Simulation summary

With r²SCAN, we obtain for Mg₂Au₅Ga [I4/mmm, no. 139] a field gradient Vzz (Mg) of 0.40 ×10²¹ V/m², a field gradient's asymmetry (Mg) of 0.45, a quadrupole coupling size (Mg) of 1.91 MHz, a highest NQR line (Mg) of 0.553 MHz, a field gradient Vzz (Ga) of 2.85 ×10²¹ V/m² and a field gradient's asymmetry (Ga) of 0.00. With r²SCAN, we obtain for RbSb₂(PO₄)(SO₄)₂ [P-1, no. 2] a field gradient Vzz (Rb) of 1.40 ×10²¹ V/m², a field gradient's asymmetry (Rb) of 0.68, a quadrupole coupling size (Rb) of 4.53 MHz, a highest NQR line (Rb) of 2.44 MHz, a field gradient Vzz (P) of -0.23 ×10²¹ V/m² and a field gradient's asymmetry (P) of 0.68.